Compound, Symmetry, Method, Surface energy [J m-2]
monoclinic Ga3Al5O12 (100) surface, #8, DFT (r2SCAN), 0.85